Calculated properties

When B substituting for N in δ′-NbN (P63/mmc) (1 in 18) is calculated with PET-MAD-S 1.6 (machine-learned potential), the substitution energy E_sub is 1.50 eV. We ran HSE06 on an As_Si center (next to 2 C) in Si4C (No. 141) (1 out of 40) and found that its substitution energy E_sub is 1.03 eV. When a Co_Ir center (next to 4 Ir and 4 Ni) in Ni5Ir5La2 (No. 47) (1 out of 10) is calculated with r2SCAN-L (remark: doubtful: it includes the strain energy of another functional's geometry), the substitution energy E_sub is 0.81 eV. When a N_O center in ZrHf3O (No. 221) (1 out of 8) is calculated with OFR2 (remark: doubtful: it includes the strain energy of another functional's geometry), the substitution energy E_sub is 1.35 eV. We ran r2SCAN+SOC on a Cd_Sn center in Sn2Pd9Pt (No. 123) (1 out of 4) (remark: doubtful: it includes the strain energy of another functional's geometry) and found that its substitution energy E_sub is 0.59 eV. We ran LDA on Ga substituting for Si in IrNiSi (F-43m) (1 in 8) (remark: doubtful: it includes the strain energy of another functional's geometry) and found that its substitution energy E_sub is 1.84 eV. We ran r2SCAN on a Nb_Ti center in A15 PtTi3 (1 out of 24) and found that its substitution energy E_sub is 0.09 eV. We ran r2SCAN+rVV10 on Pd substituting for Co in V3Co (Pm-3n) (1 in 8) and found that its substitution energy E_sub is 0.15 eV. We ran PET-OMat-S (machine-learned potential) on a C_Se center in NiY5Se4 (No. 87) (1 out of 12) and found that its substitution energy E_sub is 3.02 eV. We ran MACE-MPA-0 (machine-learned potential) on Sn substituting for Pb in PbRu2TiO6 (R3) (1 in 4) and found that its substitution energy E_sub is -0.39 eV. We ran HSE06 on F substituting for N in ZrWN (P4/nmm) (1 in 8) and found that its substitution energy E_sub is 0.94 eV. When a Sr_Na center in BeNaAs (No. 194) (1 out of 8) is calculated with rev-vdW-DF2 (remark: doubtful: it includes the strain energy of another functional's geometry), the substitution energy E_sub is -0.52 eV. We ran r2SCAN+rVV10 on Te substituting for In in InBi (P4/nmm) (1 in 16) (remark: doubtful) and found that its substitution energy E_sub is 0.68 eV. We ran HSE06 on a Ge_Ga center in GaV3C2 (No. 194) (1 out of 8) (remark: doubtful: it includes the strain energy of another functional's geometry) and found that its substitution energy E_sub is 0.33 eV. When Zn substituting for Au in HfAuIn (Cmcm) (1 in 10) is calculated with r2SCAN, the substitution energy E_sub is 1.03 eV. When As substituting for N in Al2NP (Pmc21) (1 in 16) is calculated with LDA (remark: doubtful: it includes the strain energy of another functional's geometry), the substitution energy E_sub is 2.82 eV.